First-principles data

r2SCAN+rVV10 predicts that the band of the Si-O stretch of OH bonded to Si (the 2nd highest in wavenumber of 3 such; 2 modes per cell) at the reacting site before the step O-H* + O-SiMe2(NMe2)* → (O)2SiMe2* + HNMe2 (earlier: SiMe2(NMe2)2 binds at O-H and loses NMe2 as HNMe2) on amorphous SiO2 with 4.1 OH per nm² (1.5 nm² cell) (remark: one small patch, and a learned potential made the glass) has an average length of the bonds undergoing the stretching vibration of 1.600 angstrom, a Cartesian interatomic force constant along the bond of 30.7 eV/Å² and a band composition (share of the assigned motion) of 64 %.
DFT-PBEsol predicts that the band of the Si-H stretch of SiH bonded to Ge and two Si (one mode per cell) at the reacting site after the step SiH3Cl(g) → SiH2Cl* + H* (at the two atoms of one dimer (bare Si and bare Ge)) on (2×1) reconstruction of clean Si(001) (supercell cross-section 2.4 nm²) (remark: the product may have lower forms) has an average length of the bonds undergoing the stretching vibration of 1.507 angstrom.
r2SCAN+rVV10 gives the band of the symmetric Hf-O stretch of OH bonded to two Hf (one mode per cell) at the reacting site after the step O-H* + MoOCl4 → O-MoOCl3* + HCl on hydroxylated monoclinic HfO2(-111), with 2.3 terminal OH and 2.3 bridging OH per nm² (1.3 nm² cell) (remark: other bonds also changed, which the equation doesn't show; the product may have lower forms) an average length of the bonds undergoing the stretching vibration of 2.122 angstrom and a Cartesian interatomic force constant along the bond of 6.1 eV/Å².
r2SCAN+rVV10 gives the band of the C-H stretch of CH3 bonded to N (the lower in wavenumber of 2 such; 2 modes per cell) at the reacting site before the step SiMe3* → SiMe2* + Me* (earlier: SiMe3(NMe2) dissociates at its bond to NMe2) on bare Ir(111) (1.0 nm² cell) an average length of the bonds undergoing the stretching vibration of 1.105 angstrom and a Cartesian interatomic force constant along the bond of 25.7 eV/Å².